r²SCAN+rVV10 with HSE06 band edges gives Be_Si in Cu2BeSiTe4 (No. 121) (in the growth regime where the defect forms most readily) (remark: further charges may be stable) a defect formation energy ΔHD,q (q = -1, EF = EV) of 1.10 eV and a defect formation energy ΔHD,q (q = -2, EF = EV) of 1.24 eV.
r2SCAN predicts that a (110)-oriented surface of Ti5Si3 (No. 140) (outermost layer a half-occupied layer of Si, subsurface 2 Ti and, on the other side, outermost layer a half-occupied layer of Si, subsurface Ti4Si2) has a γ_avg of 2.29 J/m^2 and an average isotropic surface stress (positive = tensile) of 1.3 N/m.
r2SCAN predicts that V_Si[0] in HfCo2Si2 (No. 139) (Si-rich growth conditions) has a ΔEf without atomic relaxation of 3.83 eV and a total moment difference (final − initial) of 0.0 μ_B.
r²SCAN+rVV10 predicts that SnGeAsP (No. 156) has a minimum tin–phosphorus bond distance d_min of 2.51 angstrom, a minimum germanium–phosphorus bond distance d_min of 2.52 angstrom and a minimum tin–arsenic bond distance d_min of 2.62 angstrom.
HSE06 gives a (110)-oriented surface of Zn2Ti3O8 (No. 12) (outermost layer O, subsurface O and Zn, from the bulk band edges) an ionization potential of 7.7 eV.
r²SCAN with HSE06 band edges predicts that Li_i in Ca4P6O19 (No. 2) (in the growth regime where the defect forms most readily) (remark: further charges may be stable) has a defect formation energy ΔHD,q (q = +1, EF = EV) of -2.78 eV.
r²SCAN+U predicts that the (010) surface of MnFeO(BO3) (Pnma) (ending in half a plane of MnFeO(BO3) over MnFeO(BO3)) has a surface energy σ of 0.9 J/m^2.
r²SCAN with HSE06 band edges predicts that I_Te in pyrite-type RuTe2 (in the growth regime where the defect forms most readily) has a defect formation energy E^f for a mid-gap Fermi level of 0.91 eV.
r2SCAN predicts that the dilute limit of Ag doping in D022 TiAl3 (remark: it replaces Ti) has an E_sol at the solubility limit of 0.56 eV and a misfit volume ΔV of 2.8 Å³ per solute atom.
r²SCAN with HSE06 band edges gives C_O in MgTeO4 (No. 13) (Wyckoff position 4g (0.28, 0.4, 0.07)) a N_unpaired (q = +2) of 0.00, a N_unpaired (q = +1) of 1, a N_unpaired (q = 0) of 0.00 and a N_unpaired (q = -2) of 0.00.
HSE06 gives a (010)-oriented surface of CsOH·2H2O (No. 29) (outermost layer O, subsurface H, from the bulk band edges) an ionization potential of 6.8 eV.
r2SCAN predicts that the (001) surface of Bi2P4O13 (C2/c) (ending in BiO over 2 O) has an outward relaxation of surface O atoms relative to the slab center of -0.06 angstrom and an outward relaxation of surface Bi atoms relative to the slab center of -0.18 angstrom.